Computed values

- excess hydrogen atom in a-Ru37Ta37N26, averaged over cells, highest saddle of the easiest percolating path: r²SCAN (remark: a learned potential made the glass) distance from H to the nearest host atom 1.68 angstrom, coordination number of H 3